crystal, space group, method, "⟨dNN⟩ (Cu site, 6-fold coordination) [Å]"
CuO4Zn3, "C2/m, no. 12", DFT (LDA), 2.139
CuGaSeTe, "Cm, no. 8", DFT-PBEsol, 2.710